## rhombohedral ScBi₂AlO₆ (scandium bismuth aluminum oxide) (R3̄, #148)
mBJ results
remark: doubtful
electron band mass: 0.56 m_e

## minium (Pb₃O₄), +2% uniaxial deformation along [100]
PBEsol results
electron band mass: 0.37 m_e

## rhombohedral MgBi₂TiS₆ (magnesium bismuth titanium sulfide) (R3, #146)
vdW-DF-cx results
electron band mass: 1.08 m_e

## Ge2TiZrO6 (P4/mmm)
r2SCAN results
electron band mass: 0.30 m_e